Task: estimate the r²SCAN result for a neutral missing arsenic atom (site 1 of 2) in Co2As2O7 (space group P1) (supercell of 33 atoms) (remark: not the ground state).
Answer: net μ_spin per cell 19 μB and highest spin magnetic moment among all atomic sites 2.948 μB

Q: What does r²SCAN give for a neutral missing nickel atom (site 2 of 2) in Ni6CuGe (space group P-6m2) (supercell of 24 atoms)?
A: The DOS within ~0.4 eV of EF is 0.966 states/eV per atom, the spin polarisation near the Fermi level is -48.62 % and the highest spin magnetic moment among all atomic sites is 0.460 μB.

Q: What does r2SCAN+D4 give for a neutral missing barium atom in Ba2SrAu6 (space group P-31m) (supercell of 27 atoms) (remark: doubtful: the average over energy may be far from the value at the Fermi level itself, and can even change the other way)?
A: The DOS within ~0.4 eV of EF is 0.269 states/eV per atom.

Task: estimate the HISS result for the (10-10) face of W3Mo3Al2 (space group R32) (slab thickness = 10.1 Å).
Answer: WF 4.41 eV